First-principles data

Crystal  System  Method  Remark  Carbon 1s ionisation energy referred to the adsorbate-free surface's vacuum level after calibration against a single measured line [eV]
α-cristobalite SiO2(101) with 4.9 single silanols per nm²  C atom (bonded to H and 3 C; one of 3 alike) of intact adsorbed Al(iBu)3, coverage 0.61 per nm²  r2SCAN ΔSCF on r2SCAN+rVV10 geometries  its lab check passed, but had no case like this  289.71